Computed values

r2SCAN+rVV10 run on a shorted capacitor of wurtzite Al0.67Sc0.33N (0001) between Ti-ended TiN(111) electrodes, 8 cation planes thick, ordered alloy with zigzag chains of the rarer cation, rock-salt TiN strained to fit the film, abrupt single-domain model, polarized from bottom to top, with one added N atom in the layer of cation plane 3 from the bottom, one per 55 Å², neutral cell, planes counted from the interface that the polarization points away from (remark: not checked against measurements; the electrode is strained by up to 5.6%) finished: layer-averaged cation Bader charge (cation layer 7) = 2.22 e, layer-averaged cation Bader charge (cation layer 8) = 1.76 e